Computed values

first intermediate of Hf–O bond scission in Hf(OH)3-OHf(OH)3 (HfO2 cluster model) by HF in water, 4 further explicit waters, etchant at 1 mol/L, a path on which the metal first binds the new group; at this point: with the bond whole and a new group other than water on the metal
functional: ωB97M-V/SMD//B3LYP-D4
Hf-O WBO (bond to leaving group): 0.43
intrinsic atomic orbital (IAO) charge on the Hf center: 1.77 e
partial charge on the leaving oxygen from intrinsic atomic orbital analysis: -0.82 e
Hf-F Wiberg bond order (new bond): 0.63